| compound | space group | case | functional | remark | result |
|---|---|---|---|---|---|
| ZnNiP | I4/mmm | on the lattice of MgNiP | DFT (PBEsol) | - | out-of-plane (c-axis) ρλ product 19.70 10⁻¹⁶ Ω m² |
| Pb₄S₇O | P1 | - | r2SCAN meta-GGA | - | mean atomic volume 25.5 Å³/atom |
| In4GaAs3Sb2 | Cm | - | SevenNet-l3i5+D3(BJ) (machine-learned potential) | - | formation enthalpy -0.13 eV per atom |
| MgIn₂SnN₄ | I4̄2m | same cell size and shape as MgGa₂SnN₄ | DFT (PBEsol) | without LO-TO splitting | highest optical phonon frequency at Γ 737 cm^-1 |
| BaSr₂NiSi₂O₈ | P3̄m1 | - | PBEsol+DMFT | - | maximum PM-phase persistent d-shell moment 1.888 μ_B; largest instantaneous d-shell moment m_inst 1.918 μ_B |
| MgHf2Au3 | P4/mmm | at 2.5 GPa | r2SCAN meta-GGA | - | a-axis lattice constant 3.145 Å; unit-cell parameter c 11.09 Å; density ρ 14.72 g/cm3; average nearest-neighbor distance 2.874 Å; minimum first-shell distance around Au 2.829 Å; longest center-to-vertex distance in the Au coordination polyhedron 3.145 Å |
| Ca3PbF8 | Pm-3m | +1.6% biaxial strain in the (001) plane | GLLB-SC | - | calculated minimum direct energy gap 8.694 eV |
| Cd₄Zn₂Se₃STe₂ | C2 | - | MACE-MPA-0 (machine-learned potential) | - | K_0 43 GPa |
| RhNiCu₆ | P4/mmm | - | PET-OMat-S (machine-learned potential) | - | K_0 163 GPa |
| MgGeSb₂O₈ | C2/m | - | DFT (PBEsol) | - | wavenumber of the lowest-lying optical phonon at the Brillouin zone centre (negative if imaginary) 92.55 cm^-1 |
| ZrTiSe₂Te₂ | P3m1 | +1% uniaxial deformation along [112̄0] | rVV10 | - | wavenumber of the lowest-lying optical phonon at the Brillouin zone centre (negative if imaginary) 23.95 cm^-1 |
| Y₃Si₂ | P4/mbm | same cell size and shape as Sc₃Si₂ | DFT (PBEsol) | - | electrical resistivity at 300 K 89.1 μΩ·cm |